{"compound": "tetragonal BaSr3S4 (110) surface", "space_group": "No. 123", "system": "12.2 Å thick film", "method": "DFT (PBEsol)", "IP [eV]": 4.3}
{"compound": "GdCuO2", "system": "(11-20)-oriented film, roughly 7 angstroms thick, using the ordered phase's crystallographic axes, outermost gadolinium atoms replaced by cobalt", "method": "HSE06 hybrid DFT", "IP [eV]": 5.8}
{"compound": "monoclinic GaTaO4 (110) surface", "space_group": "No. 12", "system": "3.6 Å thick film", "method": "HSE12s", "IP [eV]": 8.6}
{"compound": "Pb4GeTe5", "space_group": "R-3m", "system": "(11-20) surface, 4.5 Å film", "method": "DFT (PBEsol)", "IP [eV]": 4.6}
{"compound": "tetragonal ZnCN2 (110) surface", "space_group": "No. 122", "system": "6.2 Å thick film", "method": "r2SCAN meta-GGA", "remark": "doubtful: the cells may differ in a second way, such as a distortion that only some of them made, so their differences needn't come from the stated change", "IP [eV]": 6.4}
{"compound": "Sb3AsSe6", "space_group": "P21/m", "system": "sheet, 2 layers", "method": "HISS", "IP [eV]": 5.4}
{"compound": "trigonal SrBeAsH (11-20) surface", "space_group": "No. 156", "system": "9.9 Å thick film", "method": "PBEsol+D3(BJ)", "IP [eV]": 4.1}
{"compound": "monoclinic RhAsP (100) surface", "space_group": "No. 4", "system": "16.2 Å thick film", "method": "r2SCAN meta-GGA", "IP [eV]": 5.3}
{"compound": "orthorhombic Mo2S3Se", "space_group": "No. 26", "system": "2D sheet, 3-layer-thick film", "method": "HSE06+D3", "remark": "doubtful", "IP [eV]": 6.2}
{"compound": "α-AgVO3 (001) surface", "space_group": "No. 15", "system": "7.9 Å thick film", "method": "HSE06 hybrid DFT", "IP [eV]": 7.6}
{"compound": "BSe", "system": "2D sheet", "method": "DFT (PBEsol)", "IP [eV]": 5.7}
{"compound": "CrSeBr", "system": "Sb substituting for Se in a sheet, 1 in 12", "method": "HISS", "remark": "doubtful", "IP [eV]": 6.7}
{"compound": "In4Se3S", "system": "2D sheet", "method": "DFT-LDA", "remark": "doubtful", "IP [eV]": 6.2}
{"compound": "monoclinic Li3Tl2Br5 (010) surface", "space_group": "No. 12", "system": "6.3 Å thick film", "method": "r2SCAN meta-GGA", "IP [eV]": 6.3}
{"compound": "Ge3SSeTe", "space_group": "Cm", "system": "(010) surface, 9.9 Å film", "method": "r2SCAN meta-GGA", "IP [eV]": 4.8}
{"compound": "orthorhombic Sr3In2P4 (001) surface", "space_group": "No. 58", "system": "6.4 Å thick film", "method": "r2SCAN+D4", "IP [eV]": 3.9}
{"compound": "monoclinic Cu2ZnSiS3Te (010) surface", "space_group": "No. 8", "system": "11.3 Å thick film", "method": "DFT (PBEsol)", "IP [eV]": 5.5}
{"compound": "tetragonal SrTe2 (100) surface", "space_group": "No. 140", "system": "6.9 Å thick film", "method": "r2SCAN+SOC", "IP [eV]": 5.2}
{"compound": "trigonal Pb2SnS2Se (11-20) surface", "space_group": "No. 164", "system": "8.4 Å thick film", "method": "DFT (PBEsol)", "IP [eV]": 4.4}
{"compound": "monoclinic ThZrTiO6 (010) surface", "space_group": "No. 8", "system": "5.8 Å thick film", "method": "HSE06 hybrid DFT", "IP [eV]": 7.0}
{"compound": "monoclinic YAgSnTe3 (110) surface", "space_group": "No. 11", "system": "7.6 Å thick film", "method": "HISS+SOC", "IP [eV]": 5.4}
{"compound": "orthorhombic MgCdHgS3 (010) surface", "space_group": "No. 44", "system": "8.2 Å thick film", "method": "r2SCAN+rVV10+SOC", "IP [eV]": 6.1}
{"compound": "Sr2In2O5", "system": "(100)-oriented film, film thickness ~14 Å, plane indexed on the ordered lattice", "method": "HSE06 hybrid DFT", "IP [eV]": 4.7}
{"compound": "tetragonal TbAgTe2 (100) surface", "space_group": "No. 113", "system": "3.5 Å thick film", "method": "HSE06 hybrid DFT", "remark": "not the ground state", "IP [eV]": 5.4}
{"compound": "trigonal ScAlN2 (11-20) surface", "space_group": "No. 156", "system": "5.0 Å thick film", "method": "optB88-vdW", "IP [eV]": 4.3}
{"compound": "hexagonal KInO2 (11-20) surface", "space_group": "No. 194", "system": "5.0 Å thick film", "method": "r2SCAN meta-GGA", "IP [eV]": 4.5}
{"compound": "cubic LiCl (110) surface", "space_group": "No. 216", "system": "15.4 Å thick film", "method": "DFT (PBEsol)", "IP [eV]": 7.6}
{"compound": "monoclinic CdHgZnSe3 (010) surface", "space_group": "No. 8", "system": "6.3 Å thick film", "method": "DFT-LDA", "IP [eV]": 5.6}
{"compound": "monoclinic In2PAs (010) surface", "space_group": "No. 8", "system": "4.2 Å thick film", "method": "DFT-LDA", "IP [eV]": 5.4}
{"compound": "orthorhombic PbSn2Te3 (010) surface", "space_group": "No. 71", "system": "15.9 Å thick film", "method": "HISS+SOC", "IP [eV]": 4.4}
{"compound": "monoclinic Cu2ZnSiSSe3 (010) surface", "space_group": "No. 8", "system": "15.4 Å thick film", "method": "r2SCAN meta-GGA", "IP [eV]": 5.5}
{"compound": "monoclinic Tl2HgBr4 (100) surface", "space_group": "No. 12", "system": "11.8 Å thick film", "method": "r2SCAN meta-GGA", "IP [eV]": 6.2}